The point defect Sc(Ca) in Li₂CaMgCl₆ (R3, rhombohedral) (1 in 4) was studied in DFT-LDA (remark: doubtful: it includes the strain energy of another functional's geometry), where its ΔE_sub equals 2.11 eV.

Within r2SCAN meta-GGA, the point defect Va(V) (q = 0) in Ti₃VWC₅ (R3m, rhombohedral) (40-atom cell) is found to have a mean radial shift ⟨Δr⟩ of the defect's first neighbours (negative if inward) of 0.039 angstrom and a greatest distance moved by any host atom of 0.084 angstrom.

Within MS1, the (010) surface of ZrPdIn2 (Cmcm) (10.4 Å film) is found to have a density of states within about 0.2 eV of the Fermi energy of 0.534 states/eV per atom.

Within PET-OMAD-S (machine-learned potential), the (010) surface of HfZr4CN4 (Imm2) (6.8 Å film) is found to have an E_surf of 1.52 J/m2.